DFT results

Q: What does r²SCAN+U give for Cu2Co3O4 (space group Pc)?
A: The density ρ is 5.69 g/cm³ and the energy relative to the most stable decomposition products is 41 meV/atom.

Task: estimate the r2SCAN meta-GGA result for MnPr2TlTe5 (space group C2/m).
Answer: density ρ 5.91 g/cm³, energy relative to the most stable decomposition products 112 meV/atom and DOS at the Fermi level 0.32 per eV per atom

Task: estimate the r2SCAN meta-GGA result for W2InYN6 (space group P21/c).
Answer: density ρ 7.55 g/cm³, energy relative to the most stable decomposition products 46 meV/atom and cohesive energy E_c 5.85 eV per atom

Task: estimate the r2SCAN meta-GGA result for skutterudite cobalt triarsenide.
Answer: density ρ 6.84 g/cm³, energy relative to the most stable decomposition products -77 meV/atom and cohesive energy E_c 3.62 eV per atom
When it is measured, the density is 6.73 g/cm³ (skutterudite).

Task: estimate the r2SCAN meta-GGA result for Pd6CoB3 (space group P63mc).
Answer: density ρ 10.10 g/cm³, energy relative to the most stable decomposition products 76 meV/atom, cohesive energy E_c 4.98 eV per atom and DOS at the Fermi level 0.31 per eV per atom

Q: What does r2SCAN meta-GGA give for SnFe2Ge (space group P-3m1)?
A: The density ρ is 6.52 g/cm³, the energy relative to the most stable decomposition products is 64 meV/atom, the cohesive energy E_c is 4.10 eV per atom and the DOS at the Fermi level is 0.35 per eV per atom.

Q: What does r2SCAN meta-GGA give for Al3Fe3Ge4 (space group Im-3m)?
A: The density ρ is 5.94 g/cm³, the energy relative to the most stable decomposition products is 204 meV/atom, the cohesive energy E_c is 3.97 eV per atom and the DOS at the Fermi level is 0.31 per eV per atom.

Task: estimate the r²SCAN+rVV10 result for AuSbO (space group P-1).
Answer: density ρ 9.96 g/cm³, energy relative to the most stable decomposition products 69 meV/atom, cohesive energy E_c 3.90 eV per atom and DOS at the Fermi level 0.15 per eV per atom

Q: What does r2SCAN meta-GGA give for CuW (space group Fd-3m)?
A: The density ρ is 14.40 g/cm³, the energy relative to the most stable decomposition products is 556 meV/atom, the cohesive energy E_c is 5.37 eV per atom and the DOS at the Fermi level is 0.73 per eV per atom.

Q: What does r²SCAN+U give for TiO (titanium monoxide) (space group Pm-3m)?
A: The density ρ is 4.66 g/cm³ and the DOS at the Fermi level is 0.355 per eV per atom.
Experiment gives TiO (rock salt, Fm-3m) a density of 4888 kg/m³, or 4.888 g/cm³.

Task: estimate the r2SCAN meta-GGA result for CoFe4Li5As5 (space group P4/n).
Answer: density ρ 4.93 g/cm³, energy relative to the most stable decomposition products 13 meV/atom and cohesive energy E_c 3.53 eV per atom

Q: What does r2SCAN meta-GGA give for SrLa3SbSe4 (space group P2/m)?
A: The density ρ is 5.03 g/cm³, the energy relative to the most stable decomposition products is 74 meV/atom and the cohesive energy E_c is 5.02 eV per atom.